DFT results

formula; space group; theory; volume [Å³ per atom]
orthorhombic DyFe4Si2; #58; r2SCAN; 14.2